Calculated properties

crystal; symmetry; functional; result
hexagonal NiNb3S6 (nickel niobium sulfide); #182; r²SCAN; "Vzz(Ni) -1.04 ×10²¹ V/m²; Ni quadrupolar asymmetry parameter ηQ 0.17; absolute value of eQV_zz/h at the nickel nucleus 4.07 MHz; position of the highest-frequency peak in the nickel NQR spectrum 2.04 MHz; Vzz(S) 4.21 ×10²¹ V/m²; S quadrupolar asymmetry parameter ηQ 0.42"
FeGaCl6; Cm; r2SCAN+U+rVV10; "Vzz(Fe) 9.90 ×10²¹ V/m²; Fe quadrupolar asymmetry parameter ηQ 0.93; Vzz(Ga) -9.92 ×10²¹ V/m²; Ga quadrupolar asymmetry parameter ηQ 0.84; absolute value of eQV_zz/h at the gallium nucleus 41.0 MHz; position of the highest-frequency peak in the gallium NQR spectrum 22.8 MHz"
hexagonal Th-Rh-Ga compound ThRh2Ga; #194; r²SCAN; "Vzz(Ga) 8.02 ×10²¹ V/m²; Ga quadrupolar asymmetry parameter ηQ 0.00; absolute value of eQV_zz/h at the gallium nucleus 33.2 MHz; position of the highest-frequency peak in the gallium NQR spectrum 16.6 MHz"
rhombohedral Zn-Ga-Al compound Zn8Ga6Al; #148; r²SCAN; "Vzz(Ga) -5.05 ×10²¹ V/m²; Ga quadrupolar asymmetry parameter ηQ 0.11; absolute value of eQV_zz/h at the gallium nucleus 20.9 MHz; position of the highest-frequency peak in the gallium NQR spectrum 10.5 MHz; Vzz(Al) 1.36 ×10²¹ V/m²; Al quadrupolar asymmetry parameter ηQ 0.00"
La3Cu4Ag2; C2/m; r²SCAN; "Vzz(Ag) 11.0 ×10²¹ V/m²; Ag quadrupolar asymmetry parameter ηQ 0.16"
hexagonal ErCo(CN)6; #194; r²SCAN; "Vzz(N) -5.34 ×10²¹ V/m²; N quadrupolar asymmetry parameter ηQ 0.01; absolute value of eQV_zz/h at the nitrogen nucleus 2.64 MHz; position of the highest-frequency peak in the nitrogen NQR spectrum 1.99 MHz"
tetragonal LaAg2F8 (lanthanum silver fluoride); #97; r²SCAN; "Vzz(Ag) -16.1 ×10²¹ V/m²; Ag quadrupolar asymmetry parameter ηQ 0.10; Vzz(La) -0.44 ×10²¹ V/m²; La quadrupolar asymmetry parameter ηQ 0.00; absolute value of eQV_zz/h at the lanthanum nucleus 2.18 MHz; position of the highest-frequency peak in the lanthanum NQR spectrum 0.467 MHz"
triclinic C20H24N2; #2; r2SCAN+rVV10; "Vzz(N) -8.84 ×10²¹ V/m²; N quadrupolar asymmetry parameter ηQ 0.26; absolute value of eQV_zz/h at the nitrogen nucleus 4.37 MHz; position of the highest-frequency peak in the nitrogen NQR spectrum 3.56 MHz"